## tetragonal CaRhPtGa$_{2}$ (space group #129)
r2SCAN results
plasma frequency: 4.59 eV
rms Fermi velocity: 6.30 ×10⁵ m/s
resistivity times mean free path: 15.3 ×10⁻¹⁶ Ω m²
lowest plasma frequency: 3.53 eV
highest plasma frequency: 5.03 eV
resistivity times mean free path along best axis: 12.7 ×10⁻¹⁶ Ω m²